Computed values

When an O atom (neighbours Zn at 2.00 Å (which has 4 O), In at 2.12 Å (5 O), In at 2.16 Å (4 O), Zn at 2.49 Å (5 O); 2.7 Å from the defect) at an O vacancy (charge +1; the missing O was bonded to 3 In and 1 Zn; nearest metals Zn at 1.7 Å, In at 2.1 Å, In at 2.4 Å, In at 2.7 Å and In at 3.4 Å) in amorphous multicomponent oxide with In, Ga and Zn cations in a mole ratio of 3:1:2 is calculated with LAK on r2SCAN geometries (remark: a learned potential made the glass; it may ionize in a larger cell; this form is never the stable one in HSE06), the s-projected atomic spin population (PAW sphere) is 0.007 electrons and the atomic p spin population (PAW sphere) is 0.088 electrons.
We ran HSE06 on r2SCAN geometries on a Ga atom (neighbours O at 1.85, 1.85, 1.86 and 1.88 Å; nearest metal Zn at 3.01 Å; 3.12 Å from the defect) at interstitial H (charge 0; as H on metal; nearest metals Zn at 1.7 Å, Zn at 1.9 Å, Ga at 3.1 Å, Zn at 3.4 Å and Ga at 3.6 Å) in amorphous oxide of Ga and Zn in the atomic ratio 1:1 (remark: a learned potential made the glass; the structure isn't a minimum in HSE06; this form is never the stable one in HSE06) and found that its s-projected atomic spin population (PAW sphere) is -0.003 electrons, its atomic p spin population (PAW sphere) is -0.003 electrons and its spin-up minus spin-down d occupation in the atom's PAW sphere is 0.001 electrons.
We ran HSE06 on r2SCAN geometries on an O atom (neighbours Ga at 1.87 Å (which has 3 O), Zn at 1.94 Å (4 O), Zn at 1.95 Å (3 O); 2.6 Å from the defect) at an O vacancy holding one H (charge 0; as H on metal; the missing O was bonded to 2 Ga and 1 Zn; nearest metals Zn at 1.9 Å, Ga at 2.0 Å, Ga at 2.0 Å, Zn at 2.5 Å and Ga at 3.3 Å) in amorphous Ga-Zn oxide (Ga:Zn = 1:2) (remark: a learned potential made the glass; it may ionize in a larger cell; this form is never the stable one in HSE06) and found that its s-projected atomic spin population (PAW sphere) is 0.005 electrons and its atomic p spin population (PAW sphere) is 0.053 electrons.
We ran HSE06 on r2SCAN geometries on an In atom (neighbours O at 2.07, 2.15, 2.16, 2.19 and 2.30 Å; nearest metal Ga at 3.08 Å; 4.47 Å from the defect) at interstitial H (charge 0; as H on metal; nearest metals Ga at 1.9 Å, Ga at 2.5 Å, In at 2.7 Å, Ga at 2.7 Å and In at 2.7 Å) in amorphous In-Ga oxide (In:Ga = 1:1) (remark: a learned potential made the glass; this form is never the stable one in HSE06) and found that its s-projected atomic spin population (PAW sphere) is 0.003 electrons, its atomic p spin population (PAW sphere) is 0.003 electrons and its spin-up minus spin-down d occupation in the atom's PAW sphere is 0.001 electrons.
When an O atom (neighbours Ga at 1.89 Å (which has 3 O), Ga at 1.93 Å (4 O), Ga at 2.09 Å (5 O), In at 2.35 Å (6 O); 3.69 Å from the defect) at an O vacancy holding one H (charge 0; as H on metal; the missing O was bonded to 2 Ga; nearest metals Ga at 1.6 Å, Ga at 1.9 Å, Ga at 2.6 Å, In at 3.2 Å and Ga at 3.5 Å) in amorphous oxide of In and Ga in the atomic ratio 1:2 is calculated with HSE06 on r2SCAN geometries (remark: a learned potential made the glass; it may ionize in a larger cell; this form is never the stable one in HSE06), the s-projected atomic spin population (PAW sphere) is 0.007 electrons and the atomic p spin population (PAW sphere) is 0.049 electrons.
When an In atom (neighbours O at 2.05, 2.06 and 2.11 Å; nearest metal In at 3.09 Å; 2.18 Å from the defect) at an O vacancy (charge +1; the missing O was bonded to 4 In; nearest metals In at 2.1 Å, In at 2.2 Å, In at 2.3 Å, In at 2.7 Å and Ga at 3.6 Å) in amorphous oxide of In and Ga in the atomic ratio 2:1 is calculated with LAK on r2SCAN geometries (remark: a learned potential made the glass; this form is never the stable one in HSE06), the s-projected atomic spin population (PAW sphere) is 0.036 electrons, the atomic p spin population (PAW sphere) is 0.049 electrons and the spin-up minus spin-down d occupation in the atom's PAW sphere is 0.014 electrons.
We ran r2SCAN meta-GGA on an In atom (neighbours O at 2.05, 2.08, 2.10 and 2.24 Å; nearest metal Ga at 2.94 Å; 2.4 Å from the defect) at an O vacancy (charge +1; the missing O was bonded to 2 In and 1 Ga; nearest metals In at 1.1 Å, In at 2.4 Å, Ga at 2.9 Å, Ga at 3.3 Å and Zn at 3.7 Å) in amorphous InGaZnO₄ cooled from the melt at 270 K/ps (remark: a learned potential made the glass; the structure isn't a minimum in HSE06; this form is never the stable one in HSE06) and found that its s-projected atomic spin population (PAW sphere) is 0.038 electrons, its atomic p spin population (PAW sphere) is 0.042 electrons and its spin-up minus spin-down d occupation in the atom's PAW sphere is 0.010 electrons.
When an O atom (neighbours Ga at 1.85 Å (which has 4 O), Ga at 1.96 Å (4 O), Ga at 2.07 Å (5 O); 2.6 Å from the defect) at an O vacancy (charge +1; the missing O was bonded to 3 Ga; nearest metals Ga at 1.7 Å, Ga at 2.3 Å, Ga at 3.1 Å, Ga at 3.3 Å and Ga at 3.6 Å) in a-Ga₂O₃ is calculated with LAK on r2SCAN geometries (remark: a learned potential made the glass; this form is never the stable one in HSE06), the s-projected atomic spin population (PAW sphere) is 0.007 electrons and the atomic p spin population (PAW sphere) is 0.048 electrons.
When an O atom (neighbours Ga at 1.84 Å (which has 4 O), Ga at 1.87 Å (2 O), Ga at 1.89 Å (4 O); 2.82 Å from the defect) at an O vacancy holding one H (charge 0; as H on metal; the missing O was bonded to 3 Ga; nearest metals Ga at 1.6 Å, Ga at 1.8 Å, Ga at 2.3 Å, Ga at 3.4 Å and Ga at 3.5 Å) in amorphous oxide of Ga and Zn in the atomic ratio 5:1 is calculated with LAK on r2SCAN geometries (remark: a learned potential made the glass; this form is never the stable one in HSE06), the s-projected atomic spin population (PAW sphere) is 0.005 electrons and the atomic p spin population (PAW sphere) is 0.033 electrons.
When an H atom (neighbours Ga at 1.71 Å (which has 3 O); nearest O at 2.25 and 2.35 Å) with the most spin in its sphere at interstitial H (charge 0; as H on metal; nearest metals Ga at 1.7 Å, Ga at 2.7 Å, In at 2.9 Å, Ga at 3.0 Å and Ga at 3.1 Å) in amorphous multicomponent oxide with In, Ga and Zn cations in a mole ratio of 1:2:1 is calculated with LAK on r2SCAN geometries (remark: a learned potential made the glass; this form is never the stable one in HSE06), the s-projected atomic spin population (PAW sphere) is 0.245 electrons.
We ran r2SCAN meta-GGA on an O atom (neighbours Zn at 1.95 Å (which has 4 O), In at 2.09 Å (4 O), In at 2.14 Å (5 O), In at 2.24 Å (7 O); 3.15 Å from the defect) at an O vacancy (charge +1; the missing O was bonded to 2 In, 1 Ga and 1 Zn; nearest metals Zn at 1.6 Å, In at 1.9 Å, In at 2.4 Å, Ga at 2.6 Å and Ga at 3.7 Å) in amorphous multicomponent oxide with In, Ga and Zn cations in a mole ratio of 2:3:1 (remark: a learned potential made the glass; it may ionize in a larger cell; this form is never the stable one in HSE06) and found that its s-projected atomic spin population (PAW sphere) is 0.007 electrons and its atomic p spin population (PAW sphere) is 0.050 electrons.
When an In atom (neighbours O at 2.07, 2.07, 2.15 and 2.19 Å; H at 2.00 Å; nearest metal Zn at 3.03 Å; 2.0 Å from the defect) at an O vacancy holding one H (charge 0; as H on metal; the missing O was bonded to 2 In and 1 Zn; nearest metals In at 2.3 Å, Zn at 2.5 Å, Zn at 2.6 Å, In at 2.7 Å and In at 2.8 Å) in amorphous In-Zn oxide (In:Zn = 1:5) is calculated with LAK on r2SCAN geometries (remark: a learned potential made the glass; the structure isn't a minimum in HSE06; this form is never the stable one in HSE06), the s-projected atomic spin population (PAW sphere) is 0.001 electrons, the atomic p spin population (PAW sphere) is 0.004 electrons and the spin-up minus spin-down d occupation in the atom's PAW sphere is 0.002 electrons.
When a Ga atom (neighbours O at 1.80, 1.82, 1.88 and 1.89 Å; nearest metal Ga at 2.98 Å; 4.26 Å from the defect) at an O vacancy (charge +1; the missing O was bonded to 3 Ga; nearest metals Ga at 1.6 Å, Ga at 1.9 Å, Ga at 2.2 Å, Zn at 3.4 Å and Ga at 3.5 Å) in amorphous oxide of Ga and Zn in the atomic ratio 2:1 is calculated with LAK on r2SCAN geometries (remark: a learned potential made the glass; this form is never the stable one in HSE06), the s-projected atomic spin population (PAW sphere) is 0.001 electrons, the atomic p spin population (PAW sphere) is 0.002 electrons and the spin-up minus spin-down d occupation in the atom's PAW sphere is 0.001 electrons.
We ran r2SCAN meta-GGA on an In atom (neighbours O at 2.09, 2.10, 2.12, 2.16 and 2.24 Å; nearest metal In at 3.06 Å; 2.15 Å from the defect) at an O vacancy (charge +1; the missing O was bonded to 3 In and 1 Zn; nearest metals In at 1.8 Å, In at 2.2 Å, Zn at 2.2 Å, In at 2.8 Å and In at 3.6 Å) in amorphous oxide of In and Zn in the atomic ratio 2:1 (remark: a learned potential made the glass; it may ionize in a larger cell; this form is never the stable one in HSE06) and found that its s-projected atomic spin population (PAW sphere) is 0.011 electrons, its atomic p spin population (PAW sphere) is 0.013 electrons and its spin-up minus spin-down d occupation in the atom's PAW sphere is 0.008 electrons.
We ran r2SCAN meta-GGA on an In atom (neighbours O at 2.07, 2.09, 2.15, 2.34 and 2.36 Å; H at 2.18 Å; nearest metal Zn at 3.11 Å; 2.18 Å from the defect) at interstitial H (charge 0; as H on metal; nearest metals Zn at 1.8 Å, Zn at 2.0 Å, In at 2.2 Å, Zn at 3.1 Å and Zn at 3.1 Å) in amorphous oxide of In and Zn in the atomic ratio 1:2 (remark: a learned potential made the glass; the structure isn't a minimum in HSE06; this form is never the stable one in HSE06) and found that its s-projected atomic spin population (PAW sphere) is -0.006 electrons, its atomic p spin population (PAW sphere) is -0.003 electrons and its spin-up minus spin-down d occupation in the atom's PAW sphere is 0.007 electrons.
We ran r2SCAN meta-GGA on a Zn atom (neighbours O at 1.91, 1.94, 2.05 and 2.08 Å; H at 1.99 Å; nearest metal In at 2.99 Å; 1.99 Å from the defect) at interstitial H (charge 0; as H on metal; nearest metals Zn at 2.0 Å, In at 2.2 Å, Zn at 2.6 Å, In at 2.8 Å and In at 3.1 Å) in amorphous multicomponent oxide with In, Ga and Zn cations in a mole ratio of 4:1:1 (remark: a learned potential made the glass; the structure isn't a minimum in HSE06; this form is never the stable one in HSE06) and found that its s-projected atomic spin population (PAW sphere) is -0.010 electrons, its atomic p spin population (PAW sphere) is -0.006 electrons and its spin-up minus spin-down d occupation in the atom's PAW sphere is 0.036 electrons.
We ran r2SCAN meta-GGA on an In atom (neighbours O at 2.10, 2.12, 2.15, 2.24 and 2.32 Å; nearest metal Zn at 2.99 Å; 3.68 Å from the defect) at interstitial H (charge 0; as H on metal; nearest metals Zn at 1.7 Å, Zn at 1.8 Å, In at 2.9 Å, In at 3.3 Å and In at 3.5 Å) in amorphous multicomponent oxide with In, Ga and Zn cations in a mole ratio of 2:1:2 (remark: a learned potential made the glass; the structure isn't a minimum in HSE06; this form is never the stable one in HSE06) and found that its s-projected atomic spin population (PAW sphere) is -0.001 electrons, its atomic p spin population (PAW sphere) is -0.001 electrons and its spin-up minus spin-down d occupation in the atom's PAW sphere is 0.000 electrons.
When a Ga atom (neighbours O at 1.80, 1.83 and 1.87 Å; nearest metal Zn at 2.75 Å; 1.88 Å from the defect) with the most spin in its sphere at an O vacancy (charge +1; the missing O was bonded to 1 In, 1 Ga and 2 Zn; nearest metals Zn at 1.8 Å, Ga at 1.9 Å, In at 2.2 Å, Zn at 2.4 Å and In at 3.4 Å) in amorphous In-Ga-Zn oxide (In:Ga:Zn = 1:1:2) is calculated with LAK on r2SCAN geometries (remark: a learned potential made the glass; it may ionize in a larger cell; this form is never the stable one in HSE06), the s-projected atomic spin population (PAW sphere) is 0.051 electrons, the atomic p spin population (PAW sphere) is 0.074 electrons and the spin-up minus spin-down d occupation in the atom's PAW sphere is 0.013 electrons.
We ran LAK on r2SCAN geometries on an In atom (neighbours O at 2.15, 2.16, 2.18, 2.23, 2.24 and 2.38 Å; nearest metal Ga at 3.04 Å; 5.19 Å from the defect) at an O vacancy (charge +1; the missing O was bonded to 1 In, 1 Ga and 1 Zn; nearest metals In at 1.9 Å, Zn at 2.2 Å, Ga at 2.8 Å, Zn at 3.1 Å and Zn at 3.3 Å) in amorphous In-Ga-Zn oxide (In:Ga:Zn = 1:1:4) (remark: a learned potential made the glass; it may ionize in a larger cell; this form is never the stable one in HSE06) and found that its s-projected atomic spin population (PAW sphere) is 0.004 electrons, its atomic p spin population (PAW sphere) is 0.001 electrons and its spin-up minus spin-down d occupation in the atom's PAW sphere is 0.000 electrons.
When an In atom (neighbours O at 2.05, 2.07, 2.14 and 2.53 Å; nearest metal Ga at 2.83 Å; 1.96 Å from the defect) with the most spin in its sphere at an O vacancy (charge +1; the missing O was bonded to 2 In and 1 Ga; nearest metals Ga at 1.6 Å, In at 2.0 Å, Zn at 3.2 Å, Zn at 3.3 Å and In at 3.3 Å) in amorphous In-Ga-Zn oxide (In:Ga:Zn = 5:1:6) is calculated with r2SCAN meta-GGA (remark: a learned potential made the glass; this form is never the stable one in HSE06), the s-projected atomic spin population (PAW sphere) is 0.047 electrons, the atomic p spin population (PAW sphere) is 0.079 electrons and the spin-up minus spin-down d occupation in the atom's PAW sphere is 0.011 electrons.
When a Ga atom (neighbours O at 1.78, 1.89, 1.89 and 1.90 Å; nearest metal Zn at 2.79 Å; 4.5 Å from the defect) at an O vacancy holding one H (charge 0; as H on metal; the missing O was bonded to 5 Zn; nearest metals Zn at 2.0 Å, Zn at 2.2 Å, Zn at 2.2 Å, Zn at 2.4 Å and Zn at 2.4 Å) in amorphous oxide of Ga and Zn in the atomic ratio 1:5 is calculated with HSE06 on r2SCAN geometries (remark: a learned potential made the glass; it may ionize in a larger cell; this form is never the stable one in HSE06), the s-projected atomic spin population (PAW sphere) is 0.007 electrons, the atomic p spin population (PAW sphere) is 0.007 electrons and the spin-up minus spin-down d occupation in the atom's PAW sphere is 0.000 electrons.
When a Ga atom (neighbours O at 1.83, 1.85, 1.86 and 1.90 Å; nearest metal Zn at 2.90 Å; 4.49 Å from the defect) at an O vacancy (charge +1; the missing O was bonded to 2 In, 1 Ga and 1 Zn; nearest metals In at 2.1 Å, Zn at 2.2 Å, In at 2.4 Å, Ga at 3.0 Å and Zn at 3.1 Å) in amorphous In-Ga-Zn oxide (In:Ga:Zn = 1:3:2) is calculated with LAK on r2SCAN geometries (remark: a learned potential made the glass; this form is never the stable one in HSE06), the s-projected atomic spin population (PAW sphere) is 0.005 electrons, the atomic p spin population (PAW sphere) is 0.004 electrons and the spin-up minus spin-down d occupation in the atom's PAW sphere is 0.001 electrons.
When a Ga atom (neighbours O at 1.80, 1.91, 2.02, 2.03 and 2.04 Å; nearest metal Ga at 2.82 Å; 3.0 Å from the defect) at interstitial H (charge 0; as H on metal; nearest metals Zn at 2.0 Å, Zn at 2.1 Å, Ga at 2.8 Å, Zn at 2.9 Å and Ga at 3.0 Å) in amorphous In-Ga-Zn oxide (In:Ga:Zn = 2:2:1) is calculated with HSE06 on r2SCAN geometries (remark: a learned potential made the glass; this form is never the stable one in HSE06), the s-projected atomic spin population (PAW sphere) is -0.001 electrons, the atomic p spin population (PAW sphere) is -0.001 electrons and the spin-up minus spin-down d occupation in the atom's PAW sphere is 0.000 electrons.
When a Zn atom (neighbours O at 1.90, 1.92, 1.94 and 2.02 Å; nearest metal Zn at 3.04 Å; 2.38 Å from the defect) at an O vacancy (charge +1; the missing O was bonded to 1 Ga and 3 Zn; nearest metals Zn at 1.8 Å, Ga at 1.8 Å, Zn at 2.4 Å, Zn at 2.7 Å and Zn at 3.3 Å) in amorphous multicomponent oxide with In, Ga and Zn cations in a mole ratio of 1:3:6 is calculated with r2SCAN meta-GGA (remark: a learned potential made the glass; this form is never the stable one in HSE06), the s-projected atomic spin population (PAW sphere) is -0.002 electrons, the atomic p spin population (PAW sphere) is -0.002 electrons and the spin-up minus spin-down d occupation in the atom's PAW sphere is 0.008 electrons.